First-principles data

ωB97X-D3(BJ) gives the transition state for conversion of SiF2I2 and HI into SiFI3 and HF by homogeneous vapor-phase protonolysis (via the spin-singlet route) a length of the forming H–F bond of 1.05 angstrom and a MBO of the forming H–F bond of 0.60.

ωB97X-D3(BJ) gives the pre-reactive complex in the gas-phase reaction of PtF6 with (CH3)3CNH2 forming Pt((CH3)3CNH)F5 and HF (spin multiplicity 3) a d(H–F) for the bond formed by the reaction of 1.55 angstrom and a H–F Mayer BO (bond made in the reaction) of 0.15.

ωB97X-D3(BJ) predicts that the pre-reaction complex of the gas-phase protolysis Hf(NH2)2F2 + NH3 → Hf(NH2)3F + HF (in the singlet electronic state) has a d(H–F) for the bond formed by the reaction of 2.91 angstrom and a H–F Mayer BO (bond made in the reaction) of 0.00.